First-principles data

bare Cu(111) slab, butylphosphonic acid adsorbed, 1.48 nm² supercell by transition-state theory on rev-vdW-DF2//r²SCAN+rVV10 (remark: this method missed its lab check on desorption) => Arrhenius activation energy of molecular desorption (250 °C) 0.97 eV, log10 of the rate constant of molecular desorption in s⁻¹ (150 °C) 7.0, log10 of the rate constant of molecular desorption in s⁻¹ (250 °C) 9.2, log10 of the rate constant of molecular desorption in s⁻¹ (350 °C) 10.7, log10 of the rate constant of molecular desorption in s⁻¹ (450 °C) 11.7
beta-trisilicon tetranitride, Pt in an interstitial position, ground-state structure at each charge state q by HSE06 (remark: not checked against measurements) => change in formation energy at a hydrostatic volume change of -1.5% (charge 0) 85 meV, change in formation energy at a hydrostatic volume change of +1.5% (charge 0) -80 meV, change in formation energy at -2% biaxial strain in the (001) plane (charge 0) 136 meV, change in formation energy at +2% biaxial strain in the (001) plane (charge 0) -88 meV, change in formation energy at -1% strain under uniaxial stress along [100] in the most favourable orientation (charge 0) 16 meV, change in formation energy at +1% strain under uniaxial stress along [100] in the most favourable orientation (charge 0) -16 meV
the transition state of the gas-phase reaction Hf(MeCp)2(CH3)2 + B(OH)(OSiH3)2 → Hf(OB(OSiH3)2)(MeCp)(CH3)2 + MeCpH, singlet path; second reactant: a molecular model of boron's hydroxyl; surface modeled: silica; MeCpH: 1-methylcyclopentadiene by ωB97X-D3(BJ) => H-C distance (forming bond) 1.37 Å, H-C Mayer bond order (forming bond) 0.54
clean NiSi(010) (Pnma setting, b the shortest axis), S atom (in C2H5S; bonded to C, and to 2 Si of the surface) of reacted EtSH (split into C2H5S (on Si) and H (on Si)), surface concentration Γ = 0.89 nm⁻² by PBEsol ΔSCF on r²SCAN+rVV10 geometries (remark: its lab check passed, but had no case like this; the thin slab distorts; the surface is metastable, as it has a lower form; other products may be lower) => core-level S 2p3/2 binding energy (from the Fermi level, calibrated to one measured line) 162.82 eV
isolated He⁰–Sb⁰ atom pair, lowest state found, head-on (180° c.m. scattering), c.m. energies by scalar-relativistic MP2 (remark: not checked against measurements) => distance of closest approach (at 1000 eV) 0.2855 Å, distance of closest approach (at 3000 eV) 0.1624 Å
non-crystalline In₂O₃, O atom (bonded to 4 In; 2.40 Å from the defect) at an O vacancy holding two H (charge 0; as two H on metals; the missing O was bonded to 4 In; nearest metals In at 2.0 Å, In at 2.2 Å, In at 2.3 Å, In at 2.6 Å and In at 3.7 Å) by LAK on r²SCAN geometries (remark: such values missed their lab check; a learned potential made the glass) => quadrupole coupling C_Q of ¹⁷O -2.44 MHz
amorphous In-Ga-Zn-O (In:Ga:Zn = 4:2:3), O atom (bonded to 1 In and 2 Zn; to 1 In, 1 Ga and 2 Zn without the defect; 3.91 Å from the defect) at interstitial H (charge -1; as H on metal; nearest metals Zn at 1.7 Å, In at 2.0 Å, Zn at 2.4 Å, Ga at 3.2 Å and In at 3.2 Å) by LAK on r²SCAN geometries (remark: such values missed their lab check; a learned potential made the glass; usually not the lowest form at this charge) => quadrupole coupling C_Q of ¹⁷O 4.19 MHz
amorphous In-Ga-Zn oxide (In:Ga:Zn = 5:1:3), Ga atom (bonded to 5 O; 2.50 Å from the defect) at an O vacancy (charge +2; the missing O was bonded to 3 In and 1 Ga; nearest metals In at 2.3 Å, In at 2.3 Å, Ga at 2.5 Å, In at 2.6 Å and In at 3.4 Å) by HSE06 on r²SCAN geometries (remark: such values missed their lab check; a learned potential made the glass) => quadrupole coupling C_Q of ⁷¹Ga 19.2 MHz
4H-carborundum, P-C pair (P(Si)–Cᵢ), 4H polytype, charge +1, Cs symmetry, local vibrational mode: the 4th highest of 4, in a phonon gap by r²SCAN (remark: its lab check passed, but had no case like this; the ground state's spin is unsure) => harmonic wavenumber 662 cm-1, harmonic wavenumber (¹³C in place of ¹²C at the defect's C) 657 cm-1
gaseous GaI2, name: gallium diiodide by r²SCAN-D4//ωB97X-D3(BJ) (remark: not checked against measurements) => vertical ionization energy 8.28 eV, adiabatic ionization energy 7.50 eV, adiabatic electron affinity 3.03 eV
rutile germanium oxide [P4₂/mnm, tetragonal], F-on-O substitution, q = +1, n_def = 1 × 10²⁰ cm⁻³, no scattering by free carriers by PBEsol (partly with r²SCAN force constants) + T-matrix and Boltzmann transport (remark: the same calculation in r2SCAN missed its lab check on dopants that give free carriers; the defect's scattering is probably a little low) => lattice thermal conductivity at 300 K (perpendicular to c) 33.9 W/(m K), lattice thermal conductivity at 300 K (along c) 55.1 W/(m K)
tungsten monocarbide (WC) [P-6m2, hexagonal], freestanding 4.12 nm (0001) film, 29-atomic-layer slab, W termination on both surfaces, 300 K, current ∥ [1-100] by r²SCAN (remark: not checked against measurements) => ballistic conductance per width 15.5 G₀/nm, ballistic conductance per cross-sectional area 0.292 ×10¹⁵ S/m², ratio to the bulk's ballistic conductance per area 1.10, ratio to the bulk's conductivity (at the same constant relaxation time) 1.08
gas-phase dissociative electron attachment e⁻ + P(tBu) → P + tBu⁻ by CCSD(T)//ωB97X-D3(BJ) (remark: not checked against measurements) => thermochemical threshold energy at 0 K 2.39 eV
1,3-cyclohexadiene dissociation (C6H8* → cyclo-CH₂CHCHCHCHCH* + H*) on Ni(111), chd: 1,3-cyclohexadiene by r²SCAN+rVV10//rev-vdW-DF2 (remark: the same calculation in rev-vdW-DF2 missed its lab check) => activation barrier from the adsorbed reactant 0.11 eV, energy of the transition state relative to the gas-phase reactant -1.85 eV
near-interface oxygen vacancy in a-HfO₂/a-In₃GaZn₂O₈, layer: amorphous In₃GaZn₂O₈, distance from interface 2: 0.7 Å, bonded atoms: 1 Hf + 3 In by HSE06 (remark: one site in one model) => net spin moment (charge state 0) 0.00 μB, shortest distance across the vacancy, In-In (charge state 0) 3.29 Å
bare W(110) slab, MoOF4 adsorbed on a full inhibitor layer of acetylacetone (enol) (bound by Hacac → C5H7O2* + ½ H2; 2.7 per nm²), less one molecule per cell,, 1.48 nm² supercell by optB88-vdW//r²SCAN+rVV10 (remark: not checked against measurements; its electronic state is in doubt) => molecular adsorption energy (negative if bound) -4.08 eV
interstitial Pb atom in OSG (SiCOH) with two methyl groups per three Si atoms, total cell charge 0, mean over cells of the lowest-energy site by PBEsol on r²SCAN geometries (remark: not checked against measurements; the glass is a bond-switching model) => solution energy (against bulk Pb) 2.50 eV, solution energy (against a free Pb atom) -0.85 eV
perovskite cell of 8 BaTiO₃ units with 4 of its titanium atoms replaced by zirconium, single SQS, fully relaxed, space group Cc, pseudocubic a ≤ b ≤ c by PBEsol (remark: not checked against measurements; the cell is polar, so this may be a frozen ferroelectric's response; includes local shifts around the defects) => ionic polarization from formal charges 13.1 μC/cm²
gas-phase reaction N2H4 → NH2NH + H by ωB97M(2)//PBE0-D3(BJ) (remark: not checked against measurements) => reaction enthalpy at 298 K 342.4 kJ/mol
aqueous [NbOF₂(OH)₂(H₂O)]⁻ ion, distorted octahedral coordination, spin singlet by B3LYP-D4/C-PCM with no outer waters => shortest bond length from Nb to F 1.987 Å, longest bond length from Nb to F 1.997 Å, bond length from Nb to oxo 1.743 Å, shortest bond length from Nb to hydroxide 1.972 Å, longest bond length from Nb to hydroxide 1.989 Å, bond length from Nb to water 2.494 Å
perovskite LaScO3, (111) film at -2% biaxial strain, space group P21/c by r²SCAN+rVV10 (remark: not checked against measurements) => effective coordination number of Sc 6, largest displacement of Sc from its ideal site 0.00 Å, largest displacement of O from its ideal site 0.57 Å
pseudomorphic Ni on Ag(100) by rev-vdW-DF2 (remark: the same calculation in r2SCAN+rVV10 missed its lab check on wetting) => energy per atom to add monolayer 1 from the unstrained bulk metal (negative if it wets) 1.21 eV, energy per atom to add monolayer 2 from the unstrained bulk metal -0.09 eV, energy per atom to add monolayer 3 from the unstrained bulk metal 0.15 eV, change in surface energy from the first monolayer, against the bulk metal 2.29 J/m², energy per atom to bury the first monolayer under the substrate's top layer -0.66 eV
gaseous TeO2F2, name: difluorodioxotellurium by ωB97X-D3(BJ) => Te-O distance (center to ligand) 1.754 Å, Te-F distance (center to ligand) 1.848 Å, F-Te-F angle 93 degrees, F-Te-O angle 107 degrees, O-Te-O angle 129 degrees
monoclinic HfO2 [P21/c], C on O's site next to interstitial H, on the O site with 4 Hf neighbours at a mean 2.20 Å, net spin 1 μB at charge -2 and 0 μB at charge -3 by r²SCAN (remark: one charge is never the lowest (negative U); the pair isn't bound at some charges; the host also self-traps holes; such barriers missed their lab check, and real ones can be far lower) => Marcus capture barrier (hole capture at charge -3) 0.65 eV
diamond cubic Si [Fd-3m], Al on Si's site next to interstitial Cr, charge +1, spin 2, about Cs symmetry, nucleus: Al with 4 Si at 2.36 to 2.55 Å and 1 Cr at 2.48 Å, part of the defect, 2.48 Å from the atom with the most spin by HSE06 => quadrupole coupling eQVzz/h of ²⁷Al -17.0 MHz, field-gradient asymmetry η 0.73, net spin on the atom (in its Voronoi cell) -0.017 electrons, net s spin on the atom (in its PAW sphere) -0.005 electrons, net p spin on the atom (in its PAW sphere) -0.016 electrons, net d spin on the atom (in its PAW sphere) 0.003 electrons
orthorhombic Pca2_1 HfO₂ with La and Gd on 6.25% and 6.25% of the cation sites and compensating V_O on 3.12% of the O sites, zero pressure, one Hf₂₈La₂Gd₂O₆₂ SQS by LDA (remark: not checked against measurements) => Hill bulk modulus 223 GPa, Hill shear modulus 86 GPa
bare Mo(110) slab, reaction SiH2(NEt2)2 → SiH(NEt2)2* + H* (SiH2(NEt2)2 = bis(diethylamino)silane) at a full inhibitor layer of butanethiol (bound by BuSH → C4H9S* + ½ H2; 5.9 per nm²), 10 Pa gas pressure, 1.54 nm² cell by transition-state theory on optB88-vdW//r²SCAN+rVV10 (remark: not checked against measurements; a surface atom is drawn up, over an unknown barrier; from a constrained structure, not a true saddle; with estimated vibrations) => log10 of the rate constant of the reaction from the adsorbed state in s⁻¹ (250 °C) -48.8
gas-phase EI fragmentation pathway BOCl₂ + e⁻ → BCl₂ + O⁺ + 2e⁻ by CCSD(T)//ωB97X-D3(BJ) (remark: not checked against measurements) => thermochemical threshold energy at 0 K 19.24 eV
removal of one fluorine atom from an isolated IrFCl₂ molecule to leave IrCl₂ by CCSD(T)//ωB97X-D3(BJ) (remark: not checked against measurements) => bond dissociation energy at 0 K 3.15 eV
CsCl-type CuPd by PBEsol + Boltzmann transport (remark: the same calculation in r2SCAN missed its lab check) => phonon-limited resistivity at 295 K 4.41 μΩ cm, phonon-limited resistivity at 373 K 5.33 μΩ cm, phonon-limited resistivity at 673 K 8.01 μΩ cm
2H-molybdenum(IV) sulfide, Ti-on-Mo substitution, 2H polytype, at the measured lattice, charge -2, atom: S with 1 Ti at 2.40 Å and 2 Mo at 2.41 Å, 2.4 Å from the defect by r²SCAN => Bader charge of S (ground state) -0.74 e, change in the Bader charge of S (from the perfect crystal) -0.12 e
an extra Al atom in amorphous SiBCN with 8% H, charge +3, Fermi level at mid-gap, mean over cells' lowest sites by HSE06 on r²SCAN geometries (remark: not checked against measurements; the glass is a bond-switching model; the guest binds to a flaw of the glass in some cells; the glass settled further in some cells) => solution energy (against a free Al atom) -3.37 eV